Calculated properties

Crystal; Space group; Case; Theory; Remark; Work function [eV]
NiPtSi2; Pmn2_1, No. 31; (100) facet, thickness t = 7.0 Å; LDA; -; 5.1
alpha-Ta2C; P-3m1, No. 164; (10-10) facet, thickness t = 5.4 Å; PBEsol; -; 3.3
NbW3Ti2C6; C2/m; (010) surface, 9.2 Å film; PBEsol; -; 4.4
BiPbTi2O6; R3, No. 146; sheet, thickness of 2 layers; PBE; doubtful; 2.7
Al2CuRu; P4/mmm, No. 123; (110) facet, thickness t = 10.7 Å; PBEsol+SOC; -; 4.8
TaP; P-6m2; (11-20) surface, 6.6 Å film; SCAN; -; 4.2
MoSi; P213; (001) surface, 9.8 Å film; PBEsol; -; 4.2
Al2Ru; I4/mmm, No. 139; (110) facet, thickness t = 4.4 Å; HSE06; -; 4.4
Ni2Fe3; C2/m, No. 12; (100) facet, thickness t = 11.3 Å; AM05; -; 4.3
SrAu2; P6/mmm; (11-20) surface, 12.0 Å film; WC; -; 3.4
PtRuMn2P2; Pmn2_1, No. 31; (100) facet, thickness t = 3.6 Å; PBEsol; -; 4.6
ordered PdGe0.5Si0.5; Pmn2_1, No. 31; (100) facet, thickness t = 3.5 Å; LDA; -; 5.1